We ran HSE06 on Mg3WN4 (C2/m) and found that its density is 5.385 g/cm³, its mean distance to the nearest neighbour is 1.955 Å, its lattice constant a is 8.915 Å, its lattice constant b is 7.122 Å, its lattice constant c is 6.076 Å and its β of the conventional cell is 89.97 °.
When CrAuTe4 (chromium gold telluride) (P2/m) is calculated with mTASK, the density of states within about 0.4 eV of the Fermi level is 0.221 states/eV per atom and the largest spin moment on one atom is 3.570 μB.
We ran PBEsol on Mg2Cd5STe6 (Cm) (+2% uniaxial strain along [010], other dimensions held) and found that its hole mass (harmonic mean over directions) is 0.438 m_e, its energy relative to the unstrained cell is 2.268 meV/atom and its uniaxial stress, positive in tension is 1.251 GPa.
When CsKPdSi2 (P-6m2) is calculated with SevenNet-0 (machine-learned potential), the formation energy is 0.09 eV/atom.